Simulation summary

Crystal, Space group, System, Method, Remark, Result
K2BrI, P4/mmm, +2.25% shear deformation between [100] and [001], CHGNet 0.3.0 (machine-learned potential), -, strain energy 0.045 meV atom⁻¹; shear stress 0.017 GPa
Lu2ScInN4, I-4m2, -0.75% biaxial strain in the (110) plane, RPBE, -, strain energy 1.695 meV atom⁻¹; average in-plane stress (tensile positive) -2.752 GPa
TiW2Ta2 intermetallic, Cm, -3.6% [001] uniaxial strain, PET-OMat-S (machine-learned potential), -, strain energy 10.75 meV atom⁻¹; uniaxial stress σ (positive in tension) -5.976 GPa
cubic InP, F-43m, +1.6% [001] uniaxial strain, PET-OMat-S+D3(BJ) (machine-learned potential), -, strain energy 1.173 meV atom⁻¹; uniaxial stress σ (positive in tension) 0.898 GPa
Pt2NCl, P-4m2, -1.6% biaxial strain in the (001) plane, PBEsol, doubtful, strain energy 4.033 meV atom⁻¹
CaSrNCl, R3m, +2.4% (0001) biaxial strain, PET-OMAD-S (machine-learned potential), -, strain energy 8.623 meV atom⁻¹; average in-plane stress (tensile positive) 2.776 GPa
Ge2Si, I-4m2, -2% (110) biaxial strain, Tersoff (force field), -, strain energy 8.603 meV atom⁻¹; average in-plane stress (tensile positive) -3.232 GPa
W2MoSi6 (tungsten molybdenum silicide), C222, -1% [001] uniaxial strain, optB88-vdW, -, strain energy 1.373 meV atom⁻¹; uniaxial stress σ (positive in tension) -3.227 GPa
wurtzite AlN, -, -0.75% (0001) biaxial strain, revPBE+D3(BJ), -, strain energy 1.740 meV atom⁻¹; average in-plane stress (tensile positive) -3.562 GPa
Na4BrCl3, Pm-3m, +4.5% biaxial (001) strain at constant perpendicular cell length, PBEsol, -, strain energy 13.49 meV atom⁻¹; average in-plane stress (tensile positive) 2.100 GPa
SnGeS2Se2, Pm, +1.6% [001] uniaxial strain, PET-OMAD-S+D3(BJ) (machine-learned potential), -, strain energy 1.708 meV atom⁻¹; uniaxial stress σ (positive in tension) 1.609 GPa
Cd2ZnS2Se, I-4m2, -1% biaxial strain in the (001) plane, WC, -, strain energy 0.904 meV atom⁻¹; average in-plane stress (tensile positive) -0.585 GPa
SiO2, P1, +2% biaxial (001) strain at constant perpendicular cell length, non-SCC DFTB (tight binding), -, strain energy 5.927 meV atom⁻¹; average in-plane stress (tensile positive) 2.929 GPa
InAl2P3, Pmm2, "+3% uniaxial strain along [010], other dimensions held", GFN1-xTB (tight binding), -, strain energy 7.244 meV atom⁻¹; uniaxial stress σ (positive in tension) 3.310 GPa
InGa2AlP4 (indium gallium aluminum phosphide), P-4m2, "+4.5% [001] uniaxial strain, lateral dimensions fixed", PET-OMat-S (machine-learned potential), -, strain energy 15.38 meV atom⁻¹; uniaxial stress σ (positive in tension) 4.850 GPa
Al5PAs3Sb, Imm2, -1.2% biaxial strain in the (001) plane, PBE, -, strain energy 2.356 meV atom⁻¹; average in-plane stress (tensile positive) -1.291 GPa
zinc-blende GaAs, -, -0.75% (110) biaxial strain, bond-order (force field), -, strain energy 1.191 meV atom⁻¹; average in-plane stress (tensile positive) -1.127 GPa
Rh2O3(II)-type In2O3, -, -1.5% biaxial (100) strain at constant perpendicular cell length, PET-MAD-S 1.6 (machine-learned potential), -, strain energy 7.427 meV atom⁻¹; average in-plane stress (tensile positive) -6.679 GPa
Ga2Al2P3As, Pm, +1.2% biaxial strain in the (100) plane, GFN1-xTB (tight binding), -, strain energy 2.739 meV atom⁻¹; average in-plane stress (tensile positive) 1.662 GPa
InGaPSb, P3m1, "+2.4% biaxial strain in the (0001) plane, other dimensions held", PBE, -, strain energy 11.91 meV atom⁻¹; average in-plane stress (tensile positive) 2.735 GPa
RuNbO4 (ruthenium niobium oxide), Cmmm, +0.75% shear deformation between [001] and [010], SevenNet-l3i5 (machine-learned potential), -, strain energy 0.103 meV atom⁻¹; shear stress 0.382 GPa
Nb3CN2, P-3m1, +2.4% (0001) biaxial strain, PET-MAD-S 1.6 (machine-learned potential), -, strain energy 8.565 meV atom⁻¹; average in-plane stress (tensile positive) 5.451 GPa
AlGa4P4As, Imm2, +1.6% biaxial (001) strain at constant perpendicular cell length, GFN1-xTB (tight binding), -, strain energy 5.199 meV atom⁻¹; average in-plane stress (tensile positive) 2.234 GPa
cubic Na3SbS4, -, -1% [111] uniaxial strain, MACE-MPA-0+D3(BJ) (machine-learned potential), -, strain energy 0.129 meV atom⁻¹; uniaxial stress σ (positive in tension) -0.194 GPa
B2 TiRu, Pm-3m, +3.6% biaxial strain in the (111) plane, MACE-MPA-0 (machine-learned potential), -, strain energy 35.71 meV atom⁻¹; average in-plane stress (tensile positive) 10.37 GPa
Ba2TiSnO6 (barium titanium tin oxide), P4mm, -1% (001) biaxial strain, PBE, -, strain energy 2.651 meV atom⁻¹; average in-plane stress (tensile positive) -2.881 GPa
Ag2TaNbO6 (silver tantalum niobium oxide), R-3, +2% [0001] uniaxial strain, PBEsol, -, strain energy 2.197 meV atom⁻¹; uniaxial stress σ (positive in tension) 3.144 GPa
Ga7As6Sb, I-4m2, +0.8% (001) biaxial strain, GFN1-xTB (tight binding), -, strain energy 0.785 meV atom⁻¹; average in-plane stress (tensile positive) 0.618 GPa
MgZn5O6 (magnesium zinc oxide), P3m1, +1.5% (10-10) biaxial strain, rigid-ion Morse (force field), -, strain energy 2.489 meV atom⁻¹; average in-plane stress (tensile positive) 2.302 GPa
HfSSe, P2_1/m, -1.6% [001] uniaxial strain, SevenNet-l3i5+D3(BJ) (machine-learned potential), -, strain energy 1.832 meV atom⁻¹; uniaxial stress σ (positive in tension) -1.568 GPa
zinc-blende GaN, F-43m, -0.75% biaxial strain in the (001) plane, PBE, -, strain energy 1.051 meV atom⁻¹; average in-plane stress (tensile positive) -1.918 GPa
LiSbO3, R-3, -3% (11-20) biaxial strain, PBE, -, strain energy 9.767 meV atom⁻¹; average in-plane stress (tensile positive) -4.435 GPa